First-principles data

According to transition-state theory on rev-vdW-DF2//r2SCAN+rVV10, the reaction HfCpCl3 → Hf(C5H5)Cl2* + Cl* (HfCpCl3 = trichloro(cyclopentadienyl)hafnium) at a full inhibitor layer of (dimethylamino)trimethylsilane (bound by SiMe3(NMe2) → SiC5H14N* + ½ H2; 2.0 per nm²), less one molecule per cell, on clean W(110) surface (1.48 nm² cell, gas at 10 Pa) (remark: not checked against measurements; an upper limit; with estimated vibrations) has a common logarithm of the net per-site reaction rate in s⁻¹ at 150 °C, competition from other reactions ignored of 4.1, a common logarithm of the net per-site reaction rate in s⁻¹ at 250 °C, competition from other reactions ignored of 4.1 and a common logarithm of the net per-site reaction rate in s⁻¹ at 350 °C, competition from other reactions ignored of 4.1. At the r2SCAN-D4//ωB97X-D3(BJ) level, gaseous SbH2(SMe) (name: dihydrido(methanethiolato)antimony) (remark: not checked against measurements) shows an ionisation energy (vertical) of 8.80 eV, an ionization energy (adiabatic) of 8.30 eV, an AEA of 0.42 eV and an anion VDE of 1.07 eV. At the r2SCAN-D4//ωB97X-D3(BJ) level, the gas-phase dissociative electron attachment e⁻ + TiCpF2 → TiF2 + Cp⁻ (remark: not checked against measurements) shows a thermochemical threshold E_th(0 K) of 2.42 eV. According to CCSD(T)//ωB97X-D3(BJ), the gas-phase dissociative ionization e⁻ + TeO2F2 → TeOF2⁺ + O + 2 e⁻ (remark: not checked against measurements) has a thermochemical threshold E_th(0 K) of 13.17 eV. At the rev-vdW-DF2 level, MoO2Cl2 adsorbed on the Si-terminated Mo5Si3(110) surface (remark: this method missed its lab check) shows an adsorbate binding energy (negative = attractive) of -2.66 eV and a formation energy referenced to solid Mo and gas-phase HCl, H2O and H2 of -3.16 eV. According to DFT-LDA, antipolar Pbca HfO2 with a cation-site Sn fraction of 6.25% and an uncompensated O-site vacancy fraction of 1.56% (stress-free, one quasi-random Hf30Sn2O63 cell) (remark: not checked against measurements) has a minimum pseudocubic lattice parameter of 4.941 Å, an intermediate axis length of the pseudocubic unit cell of 5.014 Å and a largest of the three pseudocubic cell lengths of 5.183 Å. At the optB88-vdW//rev-vdW-DF2 level, the SiClI* → SiCl* + I* step on the Si-terminated IrSi(011) slab (axes b < a < c) (remark: not checked against measurements) shows a reaction energy at infinite separation of the adsorbed species of 0.08 eV. According to r2SCAN+rVV10//rev-vdW-DF2, the reaction SiH2F2* → SiHF2* + H* on Si-terminated C54-TiSi2(111) (remark: the same calculation in rev-vdW-DF2 missed its lab check; the path may rise further; only an estimate, as no saddle converged) has an activation energy from the adsorbed reactant of 0.04 eV and a transition-state energy referenced to the vapor-phase reactant of -0.41 eV.